{"formula": "the reaction HCl* → Cl* + H* on Si-terminated Mo3Si(110) precovered with 8.9 C per nm²", "case": "1.35 nm² cell", "xc": "rev-vdW-DF2", "remark": "the surface itself rearranges; may include a further rebuilding of the surface", "Cl-H distance in the transition state (breaking bond) [Å]": 1.56, "magnitude of the transition state's imaginary frequency (rigid slab) [cm-1]": 758, "net Bader charge on the adsorbate in the transition state [e]": -0.33, "zero-point correction to the forward barrier [eV]": -0.12}